| Compound | Space group | Functional | Result |
|---|---|---|---|
| orthorhombic Ag3F6Pd | Fmmm | r2SCAN shifted to the HSE06 gap | refractive index at long wavelengths 2.25; electronic permittivity 5.05; birefringence at long wavelengths 1.064; birefringence at 589 nm 1.824; onset of direct absorption at 1 per μm 1.91 eV; calculated onset above band gap 0.15 eV |
| monoclinic STeV | C2/m | r2SCAN+rVV10 | mean Bader basin volume (V) 10.0 Å³; mean Bader basin volume (Te) 31.4 Å³; mean Bader basin volume (S) 23.8 Å³ |
| tetragonal Mn3NiPt12 | P4/mmm | r²SCAN | net magnetic moment 0.96 μB/atom |
| orthorhombic C10H8CdN6S2 | Cmce | r2SCAN+rVV10 shifted to the HSE06 gap | refractive index at 589 nm (along a) 1.71; refractive index at 589 nm (along b) 1.83; refractive index at 589 nm (along c) 2.08 |
| MnCu2Au6 | C2/m | r²SCAN | formation energy -0.10 eV/atom |
| tetragonal GaGe3Ir4Y2 | P-4m2 | r²SCAN | states at Fermi level with spin-orbit coupling 0.49 per eV per atom |
| orthorhombic As4NbRb7 | Pmn21 | r2SCAN+rVV10 | formation energy -0.60 eV/atom |
| monoclinic Ag2Ba8Rh | C2/m | r2SCAN+rVV10 | mean Bader charge (Ba) 0.58 e; mean Bader charge (Rh) -1.92 e; mean Bader charge (Ag) -1.35 e |